Simulation summary

With optB88-vdW//r2SCAN+rVV10, we obtain for the reaction [C3H7O]* + Hf(NMe2)4 → NMe2* + [C3H7O]Hf(NMe2)3 (Hf(NMe2)4 = tetrakis(dimethylamido)hafnium) at a full inhibitor layer of isopropanol (bound by iPrOH → C3H7O* + ½ H2; 3.4 per nm²), less one molecule per cell, on clean Cu(111) (cell footprint 1.48 nm²) (remark: not checked against measurements; from a constrained structure, not a true saddle; the products lie above the transition state; the top may be a constrained point on the way into the layer) an E$_{TS}$ relative to the separated reactants of -0.32 eV. With HSE06-D3(BJ)//r2SCAN+rVV10, we obtain for the reaction MoO2(acac)* + H2 → MoHO(OH)(acac)* on amorphous MoO3 with 4.1 OH per nm² (a model of molybdenum's native oxide), carrying the product of O-H* + MoO2(acac)2 → O-MoO2(acac)* + Hacac (1.46 nm² cell) (remark: not checked against measurements; one patch of a glass that a learned potential made; the precursor's own reaction is doubtful) an E$_{TS}$ relative to the separated reactants of 1.60 eV and an adsorbed-product state energy with respect to the isolated reactants of 0.47 eV. Calculations on the reaction Mo(CO)6 → Mo(CO)5* + CO* at a full inhibitor layer of butyltrihydroxysilane (bound by Si(nBu)(OH)3 → SiC4H11O3* + ½ H2; 5.2 per nm²) on bare Mo(110) (1.54 nm² cell) with r2SCAN+rVV10 (remark: not checked against measurements; an inhibitor lifts off the surface, over an unknown barrier; from a constrained structure, not a true saddle; includes a rearrangement of the surface; other bonds change too; the inhibitors move aside, over an unknown barrier; the reference layer relaxed to a lower form) yield an E$_{TS}$ relative to the separated reactants of 6.38 eV, a barrier height measured from the adsorbed state of 6.77 eV and an E$_{TS}$(inhibited) − E$_{TS}$(uninhibited), each at its best site of 11.69 eV. Calculations on the reaction [C6H12BO2]* + Ru(tmm)(CO)3 → [C6H12BO2]Ru(tmm)(CO)2* + CO (Ru(tmm)(CO)3 = tricarbonyl(trimethylenemethane)ruthenium) at a full inhibitor layer of pinacolborane (bound by HBpin → BC6H12O2* + ½ H2; 2.5 per nm²) on clean Ru(0001) (cell footprint 1.57 nm²) with optB88-vdW//r2SCAN+rVV10 (remark: not checked against measurements; a structure isn't fully relaxed; from a constrained structure, not a true saddle) yield an E$_{TS}$ relative to the separated reactants of 2.74 eV and a barrier height measured from the adsorbed state of 3.28 eV. Calculations on the reaction MoO2Cl2 → MoO2Cl* + Cl* at a full inhibitor layer of (dimethylamino)trimethylsilane (bound by SiMe3(NMe2) → SiC5H14N* + H*; 2.7 per nm²), less one molecule per cell, on bare Si-Co-Si-terminated CoSi$_2$(111) surface (cell footprint 1.10 nm²) with r2SCAN+rVV10 (remark: not checked against measurements; from a constrained structure, not a true saddle) yield an E$_{TS}$ relative to the separated reactants of -3.02 eV and an E$_{TS}$(inhibited) − E$_{TS}$(uninhibited), each at its best site of 0.27 eV. With rev-vdW-DF2//r2SCAN+rVV10, we obtain for the reaction Mo(MeCp)(CO)2(NO) → O* + C8H7MoNO2* (Mo(MeCp)(CO)2(NO) = dicarbonyl(methylcyclopentadienyl)(nitrosyl)molybdenum) at a full inhibitor layer of butanethiol (bound by BuSH → C4H9S* + ½ H2; 6.1 per nm²) on clean W(110) (cell footprint 1.48 nm²) (remark: not checked against measurements; a structure isn't fully relaxed; from a constrained structure, not a true saddle; the inhibitors move aside, over an unknown barrier) an E$_{TS}$ relative to the separated reactants of 4.88 eV and a barrier height measured from the adsorbed state of 5.25 eV. Calculations on the reaction [C2H5S2]* + MoCl5 → Cl* + [C2H5S2]MoCl4 at a full inhibitor layer of 1,2-ethanedithiol (bound by ethanedithiol + OH* → C2H5S2* + H2O; 2.7 per nm²) on amorphous Al2O3 with 7.2 OH per nm² (1.11 nm² cell) with HSE06-D3(BJ)//r2SCAN+rVV10 (remark: not checked against measurements; an unconfirmed saddle; one patch of a glass that a learned potential made; the slab has a lower form) yield an E$_{TS}$ relative to the separated reactants of -1.25 eV and a barrier height measured from the adsorbed state of 0.24 eV. Calculations on the reaction MoOCl4 → MoOCl3* + Cl* on a-HfO$_2$ with an OH site density of 6.7 sites/nm² (cell footprint 1.19 nm²) with rev-vdW-DF2//r2SCAN+rVV10 (remark: r2SCAN+rVV10 missed its lab check on barriers; a lower path may exist; a proton moves first, over the path's highest saddle; one patch of a glass that a learned potential made; other bonds change too) yield a transition-state energy (relative to the separated reactants, after a proton's move) of -1.41 eV.